Computed values

| compound | symmetry | case | theory | remark | result |
|---|---|---|---|---|---|
| CoFeNi4 | Pmm2, no. 25 | (110) surface, 4.0 Å slab | HSE06 | doubtful | spin polarisation near the Fermi level -1.13 % |
| TiMnGaC | P-6m2 | Si substituting for C, 1 in 8 | r²SCAN | doubtful | spin polarisation near the Fermi level 5.64 %; net spin moment of the cell 18.03 μB |
| Fe4IrAl5 | P4/mmm | (110) surface, 4.1 Å film | PBEsol | doubtful | spin polarisation near the Fermi level -45.05 % |
| Co3Ni | Pm-3m, no. 221 | (111) surface, 10.0 Å slab | rev-vdW-DF2 | doubtful | spin polarisation near the Fermi level -66.66 % |
| FeNi5 | Cmmm, no. 65 | (010) surface, 15.6 Å slab | PBEsol | doubtful | spin polarisation near the Fermi level -72.16 % |
| Ca2CoNPt | P4/mmm, no. 123 | neutral Co-on-Pt antisite, 30-atom supercell | r2SCAN+rVV10 | doubtful | spin polarisation near the Fermi level -50.80 %; net spin moment of the cell 5.218 μB; largest spin moment on one atom 1.956 μB |
| α-Cu3O8V2 | - | - | PBEsol | doubtful: the cells may be in different spin or electronic states, so their differences needn't come from the stated change | spin polarisation near the Fermi level -37.26 % |
| FeNi6 | R-3 | (10-11) surface, 4.1 Å film | HSE06 | doubtful | spin polarisation near the Fermi level -1.08 % |